Computed values

crystal & space group & theory & optical refractive index & birefringence magnitude \\
\hline
lanthanum(III) tungstate & Pbcn, orthorhombic & r2SCAN, of the electrons alone, at long wavelengths & 1.612 & 0.019 \\
F4 H3 K1 & R3, rhombohedral & r2SCAN, of the electrons alone, at long wavelengths & 1.253 & 0.041 \\
Cs1 Hg1 Sc1 Te3 & Cmcm, orthorhombic & r2SCAN, of the electrons alone, at long wavelengths & 2.777 & 0.852 \\
Na2 O6 Sb1 Ta1 & P2_1/m, monoclinic & r2SCAN, of the electrons alone, at long wavelengths & 2.031 & 0.034 \\